Calculated properties

AgVS2 in C2/m
functional: r²SCAN shifted to the HSE06 gap
calculated offset of the absorption onset above the band gap: 0.11 eV
energy at which direct absorption first reaches 10 per micrometre: 1.91 eV
linear absorption coefficient (direct transitions, 589 nm): 32 per μm
ideal PCE at 0.5 μm absorber thickness (direct transitions only): 28.0 %

Mg3Pt4Sn in I4/mmm
functional: r2SCAN
bulk modulus B0: 147 GPa

Tl2CeF6 (thallium cerium fluoride) in Immm
functional: r2SCAN
average QTAIM charge of Tl: 0.92 e
average QTAIM charge of Ce: 2.65 e
average QTAIM charge of F: -0.75 e

Pt4Cu2In2B in I4/mmm
functional: r2SCAN
ΔEf: -0.36 eV/atom

NaBaP3O9·3H2O in P-1
functional: r²SCAN with spin–orbit coupling
spin splitting of the valence band: 0.00 meV
linear spin-splitting coefficient for holes: 0.00 eV Å
spin splitting of the conduction band: 0.00 meV
conduction-band spin-splitting coefficient α: 0.00 eV Å

ScZn2Si (scandium zinc silicide) in P4/mmm
functional: r2SCAN
elastic shear modulus: 72.2 GPa
Young's modulus (Y): 173 GPa
Poisson coefficient: 0.20
mass density: 5.40 g/cm3
hydrostatic bulk modulus: 96.0 GPa
elastic anisotropy (universal index): 0.06

intermetallic CaHf2Ir3 in P4/mmm
functional: r2SCAN
optical reflectivity R at 450 nm: 35 %
optical reflectivity R at 550 nm: 47 %
optical reflectivity R at 633 nm: 57 %
optical reflectivity R at 650 nm: 59 %

CeBePuN3 (cerium beryllium plutonium nitride) in P21/m
functional: r2SCAN
free-carrier plasma frequency: 1.09 eV
vF,rms: 0.86 ×10⁵ m/s
ρ0λ product: 40.9 ×10⁻¹⁶ Ω m²
lowest Drude plasma frequency: 0.63 eV
highest plasma frequency ωp in any direction: 1.62 eV
ρ0λ along the best axis: 18.9 ×10⁻¹⁶ Ω m²

BaAgAs in P-6m2
functional: r²SCAN+rVV10
barium 5p occupation number per atom: 6.0
barycentre of the filled part of the Ba 5p band referenced to the valence band edge Ev: -13.88 eV
silver 4d occupation number per atom: 9.8
barycentre of the filled part of the Ag 4d band referenced to the valence band edge Ev: -5.21 eV
arsenic 4s occupation number per atom: 1.8
barycentre of the filled part of the As 4s band referenced to the valence band edge Ev: -10.69 eV

intermetallic MnRu3 in P63/mmc
functional: r2SCAN
density of states at the Fermi level: 0.71 per eV per atom

K3Ce2NpSe6 (potassium cerium neptunium selenide) in C2/m
functional: r²SCAN+rVV10
energy separation to the next valence band of the same spin: 0.00 eV
absolute VBM↑–VBM↓ separation: 1.66 eV

Sr2CoPdAs4 (strontium cobalt palladium arsenide) in Amm2
functional: r2SCAN
orbital-resolved DOS at EF for Sr 4d (eV⁻¹ per Sr atom): 0.14
orbital-resolved DOS at EF for Co 3d (eV⁻¹ per Co atom): 0.87
orbital-resolved DOS at EF for Pd 4d (eV⁻¹ per Pd atom): 0.21
orbital-resolved DOS at EF for As 4s (eV⁻¹ per As atom): 0.028
orbital-resolved DOS at EF for As 4p (eV⁻¹ per As atom): 0.26

Rb2VSe3 (rubidium vanadium selenide) in C2/m
functional: r²SCAN+rVV10
main component Vzz of the EFG tensor at V: 5.30 ×10²¹ V/m²
EFG asymmetry parameter η at the V site: 0.65
magnitude of the V quadrupole coupling constant: 6.66 MHz
highest nuclear quadrupole resonance frequency of vanadium: 1.37 MHz

Ta9O21(AsO4) in I-4
functional: r2SCAN
energy above the convex hull: 0.0 meV per atom
atomisation energy per atom: 7.09 eV/atom
mass density: 7.41 g/cm3
DFT+SOC formation energy: -2.929 eV/atom

SrAu6Ge4 in I-42m
functional: r2SCAN
minimum Au–Ge interatomic distance: 2.50 Å
minimum Sr–Ge interatomic distance: 3.18 Å

Cu2SiO3 in Imm2
functional: r²SCAN shifted to the HSE06 gap
zero-frequency electronic refractive index: 2.01
high-frequency dielectric constant: 4.04
n(589 nm): 2.09
birefringence Δn at long wavelengths: 0.130
Δn(589 nm): 0.151
energy at which direct absorption first reaches 1 per micrometre: 2.64 eV

Sr2Pt3AuAs4 in P-4m2
functional: r2SCAN
unscreened Drude plasma energy: 4.04 eV
minimum Drude plasma frequency over polarization directions: 2.94 eV
energy of the lowest plasmon mode: 14.83 eV
plasmonic FOM (−Re ε/Im ε) at 633 nm: 0.35
solar absorptance at zero transmittance: 44 %
visible light transmittance of a 10 nm film: 41 %

YCmV2O8 in I-4m2
functional: r²SCAN shifted to the HSE06 gap
refractive index for 589 nm light polarised normal to the c axis: 2.03
refractive index along the c axis at 589 nm: 2.19

Na2Y2PaS6 (sodium yttrium protactinium sulfide) in C2/m
functional: r²SCAN+rVV10
main component Vzz of the EFG tensor at Na: -0.095 ×10²¹ V/m²
EFG asymmetry parameter η at the Na site: 0.02
magnitude of the Na quadrupole coupling constant: 0.238 MHz
highest nuclear quadrupole resonance frequency of sodium: 0.119 MHz
main component Vzz of the EFG tensor at Y: 2.60 ×10²¹ V/m²
EFG asymmetry parameter η at the Y site: 0.27

C14H26N4O8S in P1
functional: HSE06
calculated lowest direct bandgap: 6.27 eV
calculated Eg (with SOC): 6.24 eV

Rb2NaPuOF5 in I4mm
functional: r2SCAN
energy above the convex hull: 62 meV per atom
atomisation energy per atom: 4.55 eV/atom
mass density: 5.11 g/cm3
DFT+SOC formation energy: -3.249 eV/atom

Ta8B11 (tantalum boride) in Imm2
functional: r2SCAN
elastic shear modulus: 229 GPa
Young's modulus (Y): 549 GPa
Poisson coefficient: 0.20
mass density: 13.2 g/cm3
hydrostatic bulk modulus: 303 GPa
elastic anisotropy (universal index): 0.11

intermetallic Co2Ni5Ir in Immm
functional: r2SCAN
average volume per atom: 11.2 A^3/atom

intermetallic Sc3Au4Sn4 in Immm
functional: r2SCAN
mean imaginary part of the interband dielectric function from 800 to 2500 nm: 31

LiTlReBr6 (lithium thallium rhenium bromide) in P-31c
functional: r²SCAN+rVV10
Re spin moment magnitude (with SOC): 1.90 Bohr magnetons

Ba2Ag12Sb7 (barium silver antimonide) in P-3
functional: r2SCAN
minimum Ag–Sb interatomic distance: 2.82 Å
minimum Ba–Sb interatomic distance: 3.51 Å

C8H6AgN3 in P21/c
functional: HSE06
calculated lowest direct bandgap: 3.28 eV
calculated Eg (with SOC): 3.12 eV

BaLu2O4 (barium lutetium oxide) in Cmcm
functional: r2SCAN
elastic tensor component C11: 269 GPa
elastic tensor component C12: 67.4 GPa
elastic tensor component C13: 63.2 GPa
elastic tensor component C22: 212 GPa
elastic tensor component C23: 116 GPa
elastic tensor component C33: 221 GPa

intermetallic Zr2Au3 in P4/nmm
functional: r2SCAN
number of interstitial electrons per formula unit: 0.09

Ba3LaAl2O8 (barium lanthanum aluminum oxide) in P2/c
functional: r2SCAN
minimum Al–O interatomic distance: 1.76 Å
minimum La–O interatomic distance: 2.36 Å
minimum Ba–O interatomic distance: 2.53 Å

Cs2AgSnBr5 (cesium silver tin bromide) in Cmc21
functional: r²SCAN+rVV10
cesium 5p occupation number per atom: 6.0
barycentre of the filled part of the Cs 5p band referenced to the valence band edge Ev: -7.20 eV
silver 4d occupation number per atom: 9.9
barycentre of the filled part of the Ag 4d band referenced to the valence band edge Ev: -2.04 eV
tin 5s occupation number per atom: 2.0
barycentre of the filled part of the Sn 5s band referenced to the valence band edge Ev: -4.92 eV

WTeO6 in R-3
functional: r²SCAN with spin–orbit coupling
spin splitting of the valence band: 0.00 meV
linear spin-splitting coefficient for holes: 0.00 eV Å
spin splitting of the conduction band: 0.00 meV
conduction-band spin-splitting coefficient α: 0.00 eV Å